Calculated properties

## RuAl(110), Al/Ru-terminated: cyclo[CH2CH2CH2CH2CH2CH]* → cyclo[CH2CH2CH2CH2CHCH]* + H*
harmonic transition-state theory on r²SCAN+rVV10//rev-vdW-DF2 results
remark: the same calculation in rev-vdW-DF2 missed its lab check on barriers; the slab's lower magnetic state isn't used
log10(k_f/s⁻¹) at 200 °C: 13.0
log10(k_f/s⁻¹) at 300 °C: 13.0
log10(k_f/s⁻¹) at 400 °C: 13.1
common logarithm of the rate constant of the back reaction in s⁻¹ per site, at 300 °C and unit coverages: 7.5

## reaction Pt(CH2CHCH2)2* → Pt(CH2CHCH2)(CH2CHCH)* + H* on Si-terminated PtSi(011) (axes b < a < c) precovered with 3.8 CH3 per nm², surface cell area 1.58 nm²
harmonic transition-state theory on optB88-vdW//rev-vdW-DF2 results
remark: the same calculation in rev-vdW-DF2 missed its lab check on clean surfaces' barriers; the layer rearranges into a higher form than its reference, and a lower one may exist; the barrier may be too high, as the path starts above the reactants' lowest state; the barrier may be too low, as DFT didn't follow the whole path; may be too fast, as any rise to the separated fragments isn't counted
log10(k_f/s⁻¹) at 200 °C: -0.4
log10(k_f/s⁻¹) at 300 °C: 2.0
log10(k_f/s⁻¹) at 400 °C: 3.7

## reaction HI* → H* + I* on Al/Cu-terminated θ-CuAl2(101)
harmonic transition-state theory on optB88-vdW//rev-vdW-DF2 results
remark: the same calculation in rev-vdW-DF2 missed its lab check on barriers; the saddle is mainly another motion than the bond's breaking
log10(k_f/s⁻¹) at 200 °C: 12.3
log10(k_f/s⁻¹) at 300 °C: 12.4
log10(k_f/s⁻¹) at 400 °C: 12.5
common logarithm of the rate constant of the back reaction in s⁻¹ per site, at 300 °C and unit coverages: -1.2
log10 of the probability of reaction per surface impingement from the gas at 300 °C: -0.1

## reaction Rh(acac)(cod)* → Rh(cod)* + acac* on Rh(211), acac: acetylacetonate, cod: 1,5-cyclooctadiene
harmonic transition-state theory on r²SCAN+rVV10//rev-vdW-DF2 results
remark: the same calculation in rev-vdW-DF2 missed its lab check on barriers; the barrier may be too low, as DFT didn't follow the whole path; the slab's lower magnetic state isn't used
log10(k_f/s⁻¹) at 200 °C: 9.2
log10(k_f/s⁻¹) at 300 °C: 9.7
log10(k_f/s⁻¹) at 400 °C: 10.1
common logarithm of the rate constant of the back reaction in s⁻¹ per site, at 300 °C and unit coverages: 2.7

## reaction Ti(CH3CH(CH3)O)4* + H* → Ti(CH3CH(CH3)O)3* + CH3CH(CH3)OH* on Si/Ti-terminated C54-TiSi2(131) (axes a < b < c)
harmonic transition-state theory on rev-vdW-DF2 results
remark: this method missed its lab check on barriers; the saddle is only one stage's, and another may be higher; DFT didn't follow the whole path
log10 of the forward rate constant in s⁻¹ at 200 °C, per site at unit coverages: -2.0
log10 of the forward rate constant in s⁻¹ at 300 °C, per site at unit coverages: 0.6
log10 of the forward rate constant in s⁻¹ at 400 °C, per site at unit coverages: 2.5
common logarithm of the rate constant of the back reaction in s⁻¹ per site, at 300 °C and unit coverages: -5.9

## H atom transfer from adsorbed SiHF2 to the Si-terminated Mo5Si3(110) surface, leaving SiF2*
harmonic transition-state theory on rev-vdW-DF2 results
remark: this method missed its lab check on barriers
log10(k_f/s⁻¹) at 200 °C: 5.2
log10(k_f/s⁻¹) at 300 °C: 6.7
log10(k_f/s⁻¹) at 400 °C: 7.7
common logarithm of the rate constant of the back reaction in s⁻¹ per site, at 300 °C and unit coverages: 5.8

## CH3CNHCH3(ads) → CH3CNHCH2(ads) + H(ads) on CoSi2(110) with mixed Co/Si termination
harmonic transition-state theory on RPBE//rev-vdW-DF2 results
log10(k_f/s⁻¹) at 200 °C: 3.3
log10(k_f/s⁻¹) at 300 °C: 4.9
log10(k_f/s⁻¹) at 400 °C: 6.1
common logarithm of the rate constant of the back reaction in s⁻¹ per site, at 300 °C and unit coverages: 5.9

## step CHCHCCC* → CHCHC* + C2* on the (001) surface of η2-CuAl (b < c < a) with Al/Cu termination
harmonic transition-state theory on RPBE//rev-vdW-DF2 results
remark: the surface itself rearranges
log10(k_f/s⁻¹) at 200 °C: -5.9
log10(k_f/s⁻¹) at 300 °C: -2.6
log10(k_f/s⁻¹) at 400 °C: -0.2
common logarithm of the rate constant of the back reaction in s⁻¹ per site, at 300 °C and unit coverages: 5.6

## the reaction MoOCl4* → MoCl4* + O* on Mo(110) precovered with 14.3 Zn per nm², 1.12 nm² cell
harmonic transition-state theory on RPBE//rev-vdW-DF2 results
remark: only an estimate, as no saddle converged; may be too fast, as any rise to the separated fragments isn't counted
log10(k_f/s⁻¹) at 200 °C: -5.7
log10(k_f/s⁻¹) at 300 °C: -2.5
log10(k_f/s⁻¹) at 400 °C: -0.2
log10 of the probability of reaction per surface impingement from the gas at 300 °C: -11.2

## the reaction HCOOH* → HCO* + OH* on Ir(211) precovered with 1.6 acac per nm², 1.82 nm² cell, acac: acetylacetonate
harmonic transition-state theory on rev-vdW-DF2 results
remark: this method missed its lab check on clean surfaces' barriers; the layer rearranges into a lower form than its reference; the layer has a lower arrangement that the search missed; counts from the reactant's rearranged layer; the top may be too high, as its layer is in a higher form than the reactant's; the search may have missed a lower arrangement of the layer
log10(k_f/s⁻¹) at 200 °C: 5.2
log10(k_f/s⁻¹) at 300 °C: 6.3
log10(k_f/s⁻¹) at 400 °C: 7.1

## Si3H8(ads) → SiH3SiH2SiH2(ads) + H(ads) on NbSi2(10-12) (Si termination, Br precoverage 6.5 nm⁻²), surface cell area 1.53 nm²
harmonic transition-state theory on optB88-vdW//rev-vdW-DF2 results
remark: the same calculation in rev-vdW-DF2 missed its lab check on clean surfaces' barriers; the surface itself rearranges; an adsorbed state may be short-lived; the layer rearranges into a higher form than its reference, and a lower one may exist; the barrier may be far too high, as the top wasn't joined to the reactant; getting through the layer probably has a higher barrier; no saddle, as the path falls straight to the products
log10(k_f/s⁻¹) at 200 °C: 4.7
log10(k_f/s⁻¹) at 300 °C: 5.8
log10(k_f/s⁻¹) at 400 °C: 6.6
common logarithm of the rate constant of the back reaction in s⁻¹ per site, at 300 °C and unit coverages: 8.3

## SiCl3N(C(CH3)(NCH(CH3)2))(CH(CH3)2)(a) → iPr-amd(a) + SiCl3(a) over NiSi(010) (Ni/Si-terminated, axes b < a < c), iPr-amd: N,N'-diisopropylacetamidinate
harmonic transition-state theory on RPBE//rev-vdW-DF2 results
remark: a lower, chelated state may have been missed; the path may rise further; may include a sideways shift of the top layer, which this method favours; only an estimate, as no saddle converged; the reactant is unbound in this method, so this means little
log10(k_f/s⁻¹) at 200 °C: -4.4
log10(k_f/s⁻¹) at 300 °C: -1.5
log10(k_f/s⁻¹) at 400 °C: 0.5